Computed values

Task: estimate the vdW-DF-cx result for the neutral calcium vacancy (10-fold site) in intermetallic Ca4Cu (P-1) (supercell size: 30 atoms, chemical potential limit: Cu-rich) (remark: doubtful: it includes the strain energy of another functional's geometry).
Answer: defect formation energy 1.23 eV

Task: estimate the r²SCAN+SOC result for Hf3CrAl3Ge2 (P31m).
Answer: density of states within about 0.4 eV of the Fermi level 0.436 states/eV per atom

Task: estimate the PBEsol+DMFT result for lanthanum manganese platinum arsenide (La2MnPt3As4) (P-4m2) (remark: not the ground state).
Answer: largest lasting moment of a d shell in the paramagnet 3.547 μB and largest instantaneous moment of a d shell 3.686 μB

Q: What does r2SCAN give for Hf10NiPd (C2/m)?
A: The energy of formation is -0.10 eV per atom.

Q: What does PBEsol give for vanadium niobium oxide (VNbO4) (C2/m)?
A: The volume is 12.4 Å³ per atom.

Q: What does mBEEF give for a sheet of OsTlOCl4 (C2/m) (1 layer) (remark: doubtful: it includes the strain energy of another functional's geometry)?
A: The energy of formation is -0.78 eV per atom.

Q: What does PET-MAD-S 1.6 (machine-learned potential) give for tellurium-site bismuth in Zr2N2Te (P63/mmc) (1 of 6 replaced)?
A: The substitution energy is 1.83 eV.

Task: estimate the HSE06 result for PbSnSSe (Cm).
Answer: shortest distance between two atoms 2.726 Å

Task: estimate the r2SCAN result for a 2D sheet of ordered InSiTe2.5S0.5 (remark: doubtful).
Answer: ionization potential 5.61 eV

Q: What does rMS-RPBEl give for Ti6C2O (P42/mnm)?
A: The density of states within about 0.4 eV of the Fermi level is 0.539 states/eV per atom.

Q: What does r2SCAN give for chromium-site niobium in chromium iron arsenide (CrFeAs) (P-62m) (1 of 9 replaced) (remark: not the ground state; doubtful)?
A: The density of states within about 0.4 eV of the Fermi level is 0.734 states/eV per atom, the spin polarisation near the Fermi level is 15.55 %, the net spin moment of the cell is 28.8 μB and the largest spin moment on one atom is 2.925 μB.

Task: estimate the GAM result for a neutral Mg interstitial in Mg6Ga5N (R-3c) (24-atom cell).
Answer: density of states within about 0.4 eV of the Fermi level 0.325 states/eV per atom